Calculated properties

r2SCAN+rVV10 run on Ta3Nb2Fe (space group Cmmm) (remark: doubtful: it includes the strain energy of another functional's geometry) finished: formation energy = 0.1 eV/atom
PET-OMat-S (machine-learned potential) run on As5P3 (space group P1) (remark: doubtful: it includes the strain energy of another functional's geometry) finished: formation energy = 0.1 eV/atom